DFT results

crystal; space group; case; theory; remark; result
orthorhombic LaYIn2O6; Pmn21, orthorhombic; -; PBEsol; -; "mean electronic dielectric constant ε_∞ 4.816; long-wavelength refractive index n_∞ averaged over polarisation directions 2.195"
rhombohedral Cd6SeTe5; R3, rhombohedral; -; PBEsol; doubtful; "mean electronic dielectric constant ε_∞ 8.661; long-wavelength refractive index n_∞ averaged over polarisation directions 2.943"
tetragonal ordered Ga0.5Al0.5P; I-42d, tetragonal; -; PBEsol; -; "mean electronic dielectric constant ε_∞ 9.385; long-wavelength refractive index n_∞ averaged over polarisation directions 3.063"
cubic Ca6HfS8; Fm-3m, cubic; -; r2SCAN+D3(BJ); -; "mean electronic dielectric constant ε_∞ 4.708; long-wavelength refractive index n_∞ averaged over polarisation directions 2.170; optical anisotropy Δn (n_e − n_o) 0.000"
monoclinic Cs2SrGe2Se2S2; C2/m, monoclinic; -; r2SCAN; doubtful; "mean electronic dielectric constant ε_∞ 5.650; long-wavelength refractive index n_∞ averaged over polarisation directions 2.377"
BeGeN2; I-42d; -; HLE16; -; "mean electronic dielectric constant ε_∞ 4.704; long-wavelength refractive index n_∞ averaged over polarisation directions 2.169; optical anisotropy Δn (n_e − n_o) 0.021"
rhombohedral K3AuSeS; R3c, rhombohedral; -; SOGGA11; -; "mean electronic dielectric constant ε_∞ 3.367; long-wavelength refractive index n_∞ averaged over polarisation directions 1.835; optical anisotropy Δn (n_e − n_o) 0.297"
Lu4Te3S3; Pm; -; PBEsol; doubtful; "mean electronic dielectric constant ε_∞ 9.027; long-wavelength refractive index n_∞ averaged over polarisation directions 3.005"
rhombohedral Mg3Zn2Se2Te3; R3m, rhombohedral; (10-10) plane strained biaxially by +1%; PBEsol; doubtful; "mean electronic dielectric constant ε_∞ 6.595; long-wavelength refractive index n_∞ averaged over polarisation directions 2.568"
Cs3Cu3As2; R-3m; -; r2SCAN; -; "mean electronic dielectric constant ε_∞ 6.302; long-wavelength refractive index n_∞ averaged over polarisation directions 2.510"
orthorhombic Al4NP2As; Pmm2, orthorhombic; -; r2SCAN; doubtful; "mean electronic dielectric constant ε_∞ 7.675; long-wavelength refractive index n_∞ averaged over polarisation directions 2.770"
Ca2BrF3; Pn-3m; -; PBEsol; -; "mean electronic dielectric constant ε_∞ 2.716; long-wavelength refractive index n_∞ averaged over polarisation directions 1.648; optical anisotropy Δn (n_e − n_o) 0.000"